| crystal | symmetry | functional | result |
|---|---|---|---|
| monoclinic K2Ni(SO4)2·6H2O | P2_1/c | r2SCAN+U | me* along b 28 m_0; electron mass parallel to the c-axis 49 m_0 |
| tetragonal CMgN2 | I-42d | DFT-r2SCAN | conduction-band effective mass parallel to the ab plane 0.67 m_0; electron mass parallel to the c-axis 0.84 m_0 |
| KC3O4N3 | C2/m | DFT-r2SCAN | me* along b 0.80 m_0; electron effective mass at 20° from [101] 2.2 m_0; electron effective mass at 24° from [10−1] 7.3 m_0 |
| monoclinic Al7S12Tl3 | P2_1 | DFT-r2SCAN | me* along b 1.7 m_0; electron mass parallel to the c-axis 1.8 m_0; me* (⊥ bc) 4.4 m_0 |
| trigonal Br6CsLiPu | P-31c | r2SCAN+rVV10 | conduction-band effective mass parallel to the ab plane 17 m_0 |
| rhombohedral NbSSe | R3m | r2SCAN+rVV10 | conduction-band effective mass parallel to the ab plane 2.2 m_0; electron mass parallel to the c-axis 22 m_0 |
| hexagonal FrLuO2 | P6_3/mmc | DFT-r2SCAN | conduction-band effective mass parallel to the ab plane 0.32 m_0; electron mass parallel to the c-axis 0.81 m_0 |
| triclinic C6H10N6O4 | P-1 | r2SCAN+rVV10 | electron effective mass at 15° from [11−1] 4.3 m_0; electron effective mass at 23° from [111] 5.2 m_0; electron effective mass at 12° from [1−10] 16 m_0 |
| monoclinic Rb2Se6Y2Zr | C2/m | r2SCAN+rVV10 | me* along b 0.47 m_0; me* (2° from a*) 0.81 m_0; effective electron mass at 2° to the c direction 1.8 m_0 |
| monoclinic B12CdH12 | Cc | r2SCAN+rVV10 | me* along b 2.1 m_0; me* (⊥ bc) 3.2 m_0; electron mass parallel to the c-axis 9.2 m_0 |
| triclinic Br8Li2ReTl | P-1 | r2SCAN+rVV10 | effective electron mass at 4° to the c direction 1.1 m_0; me* (15° from a*) 6.5 m_0; effective mass of electrons at an angle of 25° to the crystallographic b axis 19 m_0 |
| K2NaInAs2 | Ibam | r2SCAN+rVV10 | electron mass parallel to the c-axis 0.15 m_0; electron effective mass along [100] 0.16 m_0; me* along b 0.17 m_0 |
| monoclinic C4H8Cl2CuN2O4 | C2/c | r2SCAN+rVV10 | electron mass parallel to the c-axis 32 m_0 |
| monoclinic CsMnO2 | C2/c | r2SCAN+U | me* along b 0.81 m_0; electron effective mass at 12° from [101] 0.89 m_0; electron effective mass at 24° from [10−1] 1.1 m_0 |
| orthorhombic FI3PdRb2 | Amm2 | r2SCAN+rVV10 | me* along b 0.23 m_0; electron mass parallel to the c-axis 0.62 m_0; electron effective mass along [100] 5.3 m_0 |
| monoclinic FO4SeY | C2/m | DFT-r2SCAN | me* along b 0.64 m_0; electron effective mass at 5° from [101] 1.4 m_0; effective electron mass at 21° to the c direction 1.8 m_0 |
| Rb3SmTb2S6 | C2/m | r2SCAN+rVV10 | electron effective mass along [100] 0.49 m_0; me* along b 0.49 m_0; effective electron mass along c* 0.68 m_0 |
| monoclinic Ag2Cs3P2Rb | Pm | r2SCAN+rVV10 | me* along b 0.32 m_0; electron effective mass at 3° from [101] 0.43 m_0; electron effective mass at 5° from [10−1] 0.53 m_0 |
| tetragonal BiK2Mg2Sb | P4mm | r2SCAN+rVV10 | conduction-band effective mass parallel to the ab plane 0.14 m_0; electron mass parallel to the c-axis 0.16 m_0 |
| triclinic F6FeGe | P-1 | r2SCAN+U | electron effective mass at 11° from the normal to the ab plane 0.57 m_0; effective mass of electrons (11° from the normal to the a–c plane) 0.62 m_0; electron effective mass at 10° from the a axis 0.66 m_0 |
| monoclinic B2CaS4 | P2_1/c | DFT-r2SCAN | electron effective mass at 9° from [101] 1.6 m_0; me* along b 1.7 m_0; electron effective mass at 7° from [10−1] 2.0 m_0 |
| tetragonal AgF6InLi | P4_2nm | DFT-r2SCAN | conduction-band effective mass parallel to the ab plane 25 m_0 |
| monoclinic C11H14Cl3NO3 | P2_1 | r2SCAN+rVV10 | me* along b 4.0 m_0; effective mass of electrons in the [101] direction 8.7 m_0; electron effective mass at 19° from [10−1] 43 m_0 |
| trigonal ClCrSe | P3m1 | r2SCAN+rVV10 | conduction-band effective mass parallel to the ab plane 1.1 m_0; electron mass parallel to the c-axis 1.5 m_0 |
| Ga2S3 | C2/m | r2SCAN+rVV10 | me* along b 0.24 m_0; electron effective mass at 12° from the a axis 0.26 m_0; electron effective mass at 12° from the normal to the ab plane 0.50 m_0 |
| triclinic Ca2MnN3 | P-1 | DFT-r2SCAN | effective mass of electrons (16° from the normal to the a–c plane) 1.1 m_0; electron effective mass at 12° from [101] 3.6 m_0; electron effective mass at 16° from [10−1] 10 m_0 |
| monoclinic PuRb3S6Tm2 | C2/m | r2SCAN+rVV10 | electron effective mass at 7° from the a axis 9.2 m_0; me* along b 15 m_0 |
| trigonal Cl8Cs3LiMg2 | P-3m1 | r2SCAN+rVV10 | conduction-band effective mass parallel to the ab plane 0.44 m_0; electron mass parallel to the c-axis 0.45 m_0 |
| triclinic Cl8Sn2TiTl | P-1 | r2SCAN+U+rVV10 | electron effective mass at 12° from the normal to the ab plane 8.5 m_0; electron effective mass at 13° from [1−10] 10 m_0; electron effective mass at 13° from [110] 12 m_0 |
| triclinic AmI6Rb | P-1 | r2SCAN+rVV10 | electron effective mass at 20° from [1−10] 0.51 m_0; electron effective mass at 15° from [110] 9.5 m_0; electron effective mass at 13° from the normal to the ab plane 12 m_0 |
| Mn2TiO4 | P4322 | r2SCAN+U | conduction-band effective mass parallel to the ab plane 6.3 m_0; electron mass parallel to the c-axis 2.2 m_0 |
| orthorhombic AlBi3O6 | Cmc2_1 | DFT-r2SCAN | electron effective mass along [100] 0.53 m_0; electron mass parallel to the c-axis 0.98 m_0; me* along b 1.3 m_0 |